First-principles data

Task: estimate the PBEsol result for TaNbRu2Co2Al2 in P-4m2 (2 + 2 superlattice).
Answer: electronic DOS in a window of about ±0.4 eV centered on the Fermi energy 0.612 states/eV per atom, spin polarisation near the Fermi level 40.68 % and largest on-site spin moment 0.874 μ_B

Q: What does r²SCAN give for Ta2MoFe in P4/mmm?
A: The theoretical band gap is 0.0 eV.

Task: estimate the PET-MAD-S 1.6 (machine-learned potential) result for Hf$_{2}$Zr$_{4}$Pt$_{3}$Rh$_{3}$ in Pmmm, No. 47 ((1+1) SL).
Answer: shear modulus (VRH average) 59.32 GPa, Hill-averaged Young's modulus 159.0 GPa, ν (Hill average) 0.340, longitudinal wave velocity of the polycrystalline aggregate 4.500 km/s, transverse wave speed c$_{T}$ in a polycrystalline solid 2.215 km/s and Θ$_{D}$ (elastic) 280.0 K

Q: What does r²SCAN give for AlSiSb in P3m1?
A: The electron effective mass m* is 0.14 m0.

Q: What does PBEsol give for HfPtCo2Ni2 in Imm2 (3 + 3 superlattice)?
A: The volume is 12 A^3/atom.

Task: estimate the HSE06 result for AgLaPt2Al2 in P-3m1.
Answer: theoretical band gap 0.0 eV

Task: estimate the rVV10 result for TaWS4 in R3m (2 + 2 superlattice).
Answer: volume 19 A^3/atom

Q: What does r²SCAN give for K$_{2}$AlInSb$_{2}$ in Cm, No. 8 ((1+1) SL)?
A: The theoretical band gap is 0.6 eV.

Task: estimate the LDA result for Ag$_{3}$Pt in Pm$\bar{3}$m, No. 221 (remark: doubtful).
Answer: electronic DOS in a window of about ±0.4 eV centered on the Fermi energy 0.310 states/eV per atom

Task: estimate the SevenNet-l3i5 (machine-learned potential) result for Sr$_{2}$RuNbO$_{6}$ in Fm$\bar{3}$m, No. 225.
Answer: bulk modulus B 171 GPa

Task: estimate the PBEsol result for CrFeCoRu in I-4m2 (3 + 3 superlattice) (remark: doubtful).
Answer: volume 11 A^3/atom

Task: estimate the PET-OMat-S (machine-learned potential) result for Rb$_{2}$K$_{2}$AgAuP$_{2}$ in Pm, No. 6 ((2+2) SL).
Answer: ΔH$_{f}$ -0.4 eV atom⁻¹

Task: estimate the r2SCAN+rVV10 result for LaAuIn3 in I4mm.
Answer: electronic DOS in a window of about ±0.4 eV centered on the Fermi energy 0.302 states/eV per atom

Q: What does r²SCAN give for CuAsSe in Pnma, No. 62?
A: The electronic DOS in a window of about ±0.4 eV centered on the Fermi energy is 0.128 states/eV per atom.

Task: estimate the PBEsol result for MoSi2-type Au$_{2}$Al.
Answer: bulk modulus B 154 GPa

Task: estimate the LDA result for orthorhombic perovskite BaTiO$_{3}$ (remark: doubtful).
Answer: reciprocal of the direction-averaged inverse hole effective mass 1.152 m0